Compound  Symmetry  Theory  Result
Ca3PBr3  P21/m  r2SCAN+rVV10  density of states effective mass for electrons 0.94 m_e; effective density of states in the conduction band at 300 K 2.3e+19 cm^-3; energy offset of the second conduction band from the first 0.57 eV; hole effective mass 1.2 m_e; hole density-of-states effective mass 2.1 m_e; effective DOS Nv (T = 300 K) 7.7e+19 cm^-3
BaGdAuS3  Cmcm  r2SCAN meta-GGA  density of states effective mass for electrons 1.2 m_e; effective density of states in the conduction band at 300 K 3.4e+19 cm^-3; E(next same-spin CB) − E(lowest CB) 0.06 eV; hole effective mass 0.98 m_e; hole density-of-states effective mass 1.1 m_e; effective DOS Nv (T = 300 K) 2.8e+19 cm^-3
C12H18IN  P21  r2SCAN+rVV10  density of states effective mass for electrons 7.4 m_e; effective density of states in the conduction band at 300 K 5.1e+20 cm^-3; energy offset of the second conduction band from the first 0.00 eV; hole effective mass 15 m_e; hole density-of-states effective mass 13 m_e; effective DOS Nv (T = 300 K) 1.2e+21 cm^-3
ordered MgSe0.2S0.8  I4/mmm  r2SCAN meta-GGA  density of states effective mass for electrons 0.72 m_e; effective density of states in the conduction band at 300 K 1.5e+19 cm^-3; energy offset of the second conduction band from the first 0.19 eV; hole effective mass 1.0 m_e; hole density-of-states effective mass 3.1 m_e; effective DOS Nv (T = 300 K) 1.4e+20 cm^-3
MgCdTeSe  R3m  r2SCAN+rVV10  density of states effective mass for electrons 0.16 m_e; effective density of states in the conduction band at 300 K 1.7e+18 cm^-3; energy offset of the second conduction band from the first 1.38 eV; hole effective mass 0.65 m_e; hole density-of-states effective mass 1.7 m_e; effective DOS Nv (T = 300 K) 5.5e+19 cm^-3
ordered Rb0.5K0.5H  R-3m  r2SCAN meta-GGA  density of states effective mass for electrons 1.2 m_e; effective density of states in the conduction band at 300 K 3.3e+19 cm^-3; energy offset of the second conduction band from the first 1.78 eV; hole effective mass 1.4 m_e; hole density-of-states effective mass 3.9 m_e; effective DOS Nv (T = 300 K) 1.9e+20 cm^-3
strontium silver fluoride SrAg2F8  I-4  r2SCAN meta-GGA  density of states effective mass for electrons 16 m_e; effective density of states in the conduction band at 300 K 1.6e+21 cm^-3; energy offset of the second conduction band from the first 0.01 eV; hole effective mass 29 m_e; hole density-of-states effective mass 27 m_e; effective DOS Nv (T = 300 K) 3.5e+21 cm^-3
Y2TiMoO8  I-4  r2SCAN meta-GGA  density of states effective mass for electrons 6.7 m_e; effective density of states in the conduction band at 300 K 4.4e+20 cm^-3; energy offset of the second conduction band from the first 0.20 eV; hole effective mass 4.1 m_e; hole density-of-states effective mass 7.4 m_e; effective DOS Nv (T = 300 K) 5.1e+20 cm^-3
C30H24CoN4O8  P-1  r2SCAN+rVV10  density of states effective mass for electrons 7.0 m_e; effective density of states in the conduction band at 300 K 4.6e+20 cm^-3; E(next same-spin CB) − E(lowest CB) 0.20 eV; ΔE from CBM to opposite-spin CBM 0.04 eV; hole effective mass 18 m_e; hole density-of-states effective mass 8.7 m_e
RbKZn2AsP  P3m1  r2SCAN+rVV10  density of states effective mass for electrons 0.15 m_e; effective density of states in the conduction band at 300 K 1.4e+18 cm^-3; energy offset of the second conduction band from the first 0.66 eV; hole effective mass 0.43 m_e; hole density-of-states effective mass 1.5 m_e; effective DOS Nv (T = 300 K) 4.7e+19 cm^-3
C7H9NO2  P-1  r2SCAN+rVV10  density of states effective mass for electrons 9.1 m_e; effective density of states in the conduction band at 300 K 6.9e+20 cm^-3; energy offset of the second conduction band from the first 0.22 eV; hole effective mass 5.5 m_e; hole density-of-states effective mass 7.5 m_e; effective DOS Nv (T = 300 K) 5.1e+20 cm^-3
Na2CeSbS4  P2/m  r2SCAN meta-GGA  density of states effective mass for electrons 0.80 m_e; effective density of states in the conduction band at 300 K 1.8e+19 cm^-3; E(next same-spin CB) − E(lowest CB) 0.39 eV; hole density-of-states effective mass 26 m_e; effective DOS Nv (T = 300 K) 3.3e+21 cm^-3; separation of the two highest valence bands in the VBM spin channel 1.10 eV
KCOF3  P21/c  r2SCAN meta-GGA  density of states effective mass for electrons 0.60 m_e; effective density of states in the conduction band at 300 K 1.2e+19 cm^-3; energy offset of the second conduction band from the first 1.82 eV; hole density-of-states effective mass 38 m_e; effective DOS Nv (T = 300 K) 5.9e+21 cm^-3; energy spacing of the two uppermost valence bands 0.00 eV
cesium magnesium indium arsenide CsMgInAs2  C2/m  r2SCAN+rVV10  density of states effective mass for electrons 0.20 m_e; effective density of states in the conduction band at 300 K 2.3e+18 cm^-3; energy offset of the second conduction band from the first 0.93 eV; hole effective mass 1.0 m_e; hole density-of-states effective mass 3.1 m_e; effective DOS Nv (T = 300 K) 1.4e+20 cm^-3
calcium bismuth oxide CaBi2O4  C2/m  r2SCAN+rVV10  density of states effective mass for electrons 0.56 m_e; effective density of states in the conduction band at 300 K 1.1e+19 cm^-3; energy offset of the second conduction band from the first 2.23 eV; hole effective mass 2.8 m_e; hole density-of-states effective mass 5.3 m_e; effective DOS Nv (T = 300 K) 3.1e+20 cm^-3
cesium silver niobium sulfide Cs2AgNbS4  Fddd  r2SCAN+rVV10  density of states effective mass for electrons 5.2 m_e; effective density of states in the conduction band at 300 K 3e+20 cm^-3; energy offset of the second conduction band from the first 0.00 eV; hole effective mass 2.1 m_e; hole density-of-states effective mass 5.4 m_e; effective DOS Nv (T = 300 K) 3.1e+20 cm^-3